Silver at the lead position (site 2 of 2) in O9 Pb3 Ti2 Zr1 [Pmm2] (1 out of 6) was studied in LDA, where its total spin moment per cell equals 1 Bohr magnetons and its highest spin magnetic moment among all atomic sites equals 0.329 Bohr magnetons.